First-principles data

Calculations on KMgHF2 (space group P4/mmm) with the Bethe-Salpeter equation (on r2SCAN's bands) yield a BSE binding energy of the lowest singlet exciton of 1.512 eV, a first bright exciton energy above S_1 of 0.000 meV, a total oscillator strength density of the lowest-lying bright exciton of 7.04 per nm³, a first bright exciton's oscillator strength in its most strongly absorbed polarisation of 21.1 per nm³ and a singlet–triplet energy gap ΔE_ST of 1058.4 meV. Calculations on Cs2HgO2 (space group I4/mmm) with the Bethe-Salpeter equation (on r2SCAN's bands) yield a BSE binding energy of the lowest singlet exciton of 1.333 eV and a singlet–triplet energy gap ΔE_ST of 408.0 meV. With the Bethe-Salpeter equation (on r2SCAN's bands), we obtain for MgHgBr2 (space group R-3m) a BSE binding energy of the lowest singlet exciton of 0.538 eV, a first bright exciton energy above S_1 of 0.000 meV, a total oscillator strength density of the lowest-lying bright exciton of 7.13 per nm³ and a first bright exciton's oscillator strength in its most strongly absorbed polarisation of 10.7 per nm³. Calculations on Cs₂AuCl (space group P4/mmm, tetragonal) with the Bethe-Salpeter equation (on r2SCAN's bands) yield a BSE binding energy of the lowest singlet exciton of 0.204 eV, a first bright exciton energy above S_1 of 0.000 meV, an energy spacing from the lowest singlet exciton (S_1) to the first nondark one of 0.000 meV, a total oscillator strength density of the lowest-lying bright exciton of 0.50 per nm³ and a first bright exciton's oscillator strength in its most strongly absorbed polarisation of 1.5 per nm³.